First-principles data

We ran r2SCAN+rVV10 on monoclinic ZrO2 (P21/c) with uncompensated O vacancies on 3.12% of O sites (stress-free, Zr32O62 cell) and found that its ECN(Zr) is 6.5, its average bond length of Zr is 2.141 angstrom, its ECN(O) is 3.4 and its average bond length of O is 2.141 angstrom.

We ran r2SCAN+rVV10 on tetragonal (P42/nmc) HfO2 with Zr on 25% of the cation sites, with the dopants filling adjacent cation planes in turn, normal to the polar phase's b axis (stress-free, Hf24Zr8O64 cell) and found that its ECN(Zr) is 6.8, its average bond length of Zr is 2.158 angstrom, its ECN(Hf) is 6.6, its average bond length of Hf is 2.138 angstrom, its ECN(O) is 3.3 and its average bond length of O is 2.143 angstrom.

When ZrO2 (Pca2₁) ((101) film at +1% biaxial strain) is calculated with r2SCAN+rVV10, the ECN(Zr) is 6.7, the average bond length of Zr is 2.153 angstrom, the ECN(O) is 3.4 and the average bond length of O is 2.152 angstrom.

When perovskite CaZrO3 ((001) film at -1% biaxial strain, space group P21/m) is calculated with r2SCAN+rVV10 (remark: not checked against measurements), the effective co-ordination number of zirconium is 6, the maximum atomic displacement of Zr relative to its ideal position is 0.00 angstrom and the maximum atomic displacement of O relative to its ideal position is 0.67 angstrom.

When anatase-type TiO2 with Zr occupying 1 of the Ti sites in 8 formula units ((001) film at 0% biaxial strain, space group P-42m) is calculated with r2SCAN+rVV10 (remark: not checked against measurements), the effective co-ordination number of zirconium is 5.9, the maximum atomic displacement of Zr relative to its ideal position is 0.00 angstrom and the maximum atomic displacement of O relative to its ideal position is 0.12 angstrom.

We ran r2SCAN+rVV10 on Zr-doped rutile TiO2 (5 Zr replacing Ti in 8 formula units) (one quasi-random cell, stress-free, space group Imm2) (remark: not checked against measurements) and found that its effective co-ordination number of zirconium is 6, its maximum atomic displacement of Zr relative to its ideal position is 0.05 angstrom and its maximum atomic displacement of O relative to its ideal position is 0.15 angstrom.

When polar orthorhombic (Pca21) ZrO2 with N on 3.12% of the anion sites and F on 3.12% of the anion sites (stress-free, Zr32O60N2F2 cell) is calculated with r2SCAN+rVV10, the ECN(Zr) is 6.7, the average bond length of Zr is 2.149 angstrom, the ECN(O) is 3.4, the average bond length of O is 2.146 angstrom, the ECN(N) is 3.9 and the average bond length of N is 2.120 angstrom.

We ran r2SCAN+rVV10 on Ti-site-substituted SrTiO3 in the perovskite structure (1 Zr per 4 f.u.) ((001) film clamped to the lattice of SrRuO3, space group P4) (remark: not checked against measurements; functionals give different space groups; for one orientation of the dopants) and found that its effective co-ordination number of zirconium is 6, its maximum atomic displacement of Zr relative to its ideal position is 0.03 angstrom, its average Ti bond length is 1.946 angstrom, its shortest nearest-neighbour bond length at Ti sites is 1.849 angstrom, its effective co-ordination number of titanium is 5.7 and its maximum atomic displacement of Ti relative to its ideal position is 0.14 angstrom.

When a superlattice built from repeated rutile TiO2/ZrO2 (001) bilayers (3 and 1 cation planes in turn, stress-free, space group Imma) is calculated with r2SCAN+rVV10 (remark: not checked against measurements), the effective co-ordination number of zirconium is 6, the maximum atomic displacement of Zr relative to its ideal position is 0.00 angstrom and the maximum atomic displacement of O relative to its ideal position is 0.10 angstrom.

We ran r2SCAN+rVV10 on Zr-doped rutile TiO2 (3 Zr replacing Ti in 8 formula units) (one quasi-random cell, stress-free, space group Cm) (remark: not checked against measurements) and found that its effective co-ordination number of zirconium is 5.9, its maximum atomic displacement of Zr relative to its ideal position is 0.16 angstrom and its maximum atomic displacement of O relative to its ideal position is 0.17 angstrom.

We ran r2SCAN+rVV10 on BaZrO3 perovskite ((110) film at 0% biaxial strain, space group C2/c) (remark: not checked against measurements; its symmetry isn't settled) and found that its effective co-ordination number of zirconium is 6, its maximum atomic displacement of Zr relative to its ideal position is 0.00 angstrom and its maximum atomic displacement of O relative to its ideal position is 0.09 angstrom.

When monoclinic ZrO2 (P21/c) with uncompensated O vacancies on 3.12% of O sites (clamped to the polar phase's (111) plane at +2% biaxial strain, in its own lowest orientation, Zr32O62 cell) is calculated with r2SCAN+rVV10, the ECN(Zr) is 6.5, the average bond length of Zr is 2.139 angstrom, the ECN(O) is 3.4 and the average bond length of O is 2.136 angstrom.

When tetragonal (P42/nmc) ZrO2 with S on 3.12% of the anion sites (stress-free, Zr32O62S2 cell) is calculated with r2SCAN+rVV10 (remark: the tetragonal cell is distorted, and is tetragonal only on average), the ECN(Zr) is 6.2, the average bond length of Zr is 2.145 angstrom, the ECN(O) is 3.2, the average bond length of O is 2.143 angstrom, the ECN(S) is 3.9 and the average bond length of S is 2.548 angstrom.

We ran r2SCAN+rVV10 on HfO2 + 75 at.% Zr (cation basis), orthorhombic Pbca, antipolar (stress-free, one quasi-random Zr24Hf8O64 cell) and found that its ECN(Zr) is 6.8, its average bond length of Zr is 2.149 angstrom, its ECN(Hf) is 6.9, its average bond length of Hf is 2.137 angstrom, its ECN(O) is 3.5 and its average bond length of O is 2.144 angstrom.

We ran r2SCAN+rVV10 on a (101) superlattice of rutile TiO2 and ZrO2 (2 and 1 cation planes in turn, stress-free, space group P21/c) (remark: not checked against measurements; the rutile cell can't hold a distortion that may lower it) and found that its effective co-ordination number of zirconium is 6, its maximum atomic displacement of Zr relative to its ideal position is 0.00 angstrom and its maximum atomic displacement of O relative to its ideal position is 0.16 angstrom.

When ZrO2, orthorhombic Pbca, antipolar, V_O site fraction 1.56%, uncompensated (stress-free, Zr32O63 cell) is calculated with r2SCAN+rVV10, the ECN(Zr) is 6.7, the average bond length of Zr is 2.148 angstrom, the ECN(O) is 3.4 and the average bond length of O is 2.146 angstrom.

We ran r2SCAN+rVV10 on Ti-site-substituted SrTiO3 in the perovskite structure (6 Zr per 8 f.u.) (one quasi-random cell, stress-free, space group P21) (remark: not checked against measurements) and found that its effective co-ordination number of zirconium is 6, its maximum atomic displacement of Zr relative to its ideal position is 0.03 angstrom, its average Ti bond length is 1.952 angstrom, its shortest nearest-neighbour bond length at Ti sites is 1.838 angstrom, its effective co-ordination number of titanium is 5.4 and its maximum atomic displacement of Ti relative to its ideal position is 0.14 angstrom.

When Zr-doped o-HfO2 (Pca2₁) at 75% of the cation sites, with the dopants layered in successive adjacent cation planes perpendicular to a (stress-free, Zr24Hf8O64 cell) is calculated with r2SCAN+rVV10, the ECN(Zr) is 6.8, the average bond length of Zr is 2.146 angstrom, the ECN(Hf) is 6.8, the average bond length of Hf is 2.134 angstrom, the ECN(O) is 3.4 and the average bond length of O is 2.142 angstrom.

We ran r2SCAN+rVV10 on monoclinic ZrO2 (P21/c) with uncompensated O vacancies on 1.56% of O sites (clamped to the polar phase's (111) plane at 0% biaxial strain, in its own lowest orientation, Zr32O63 cell) (remark: the monoclinic phase is strongly distorted) and found that its ECN(Zr) is 6.1, its average bond length of Zr is 2.131 angstrom, its ECN(O) is 3.2 and its average bond length of O is 2.134 angstrom.

When Ti-site-substituted SrTiO3 in the perovskite structure (1 Zr per 4 f.u.) ((111) film at 0% biaxial strain, space group P1) is calculated with r2SCAN+rVV10 (remark: not checked against measurements; for one orientation of the dopants), the effective co-ordination number of zirconium is 6, the maximum atomic displacement of Zr relative to its ideal position is 0.03 angstrom, the average Ti bond length is 1.949 angstrom, the shortest nearest-neighbour bond length at Ti sites is 1.855 angstrom, the effective co-ordination number of titanium is 5.7 and the maximum atomic displacement of Ti relative to its ideal position is 0.13 angstrom.

When N-doped monoclinic ZrO2 (P21/c) with N on 3.12% of anion sites and charge-compensating vacancies on 1.56% of O sites (clamped to the polar phase's (001) plane at +2% biaxial strain, in its own lowest orientation, Zr32O61N2 cell) is calculated with r2SCAN+rVV10, the ECN(Zr) is 6.6, the average bond length of Zr is 2.141 angstrom, the ECN(N) is 3.8, the average bond length of N is 2.143 angstrom, the ECN(O) is 3.4 and the average bond length of O is 2.142 angstrom.

When Ti-site-substituted BaTiO3 in the perovskite structure (6 Zr per 8 f.u.) (one quasi-random cell, stress-free, space group P4mm) is calculated with r2SCAN+rVV10 (remark: not checked against measurements; its symmetry isn't settled), the effective co-ordination number of zirconium is 6, the maximum atomic displacement of Zr relative to its ideal position is 0.04 angstrom, the average Ti bond length is 1.952 angstrom, the shortest nearest-neighbour bond length at Ti sites is 1.811 angstrom, the effective co-ordination number of titanium is 5 and the maximum atomic displacement of Ti relative to its ideal position is 0.17 angstrom.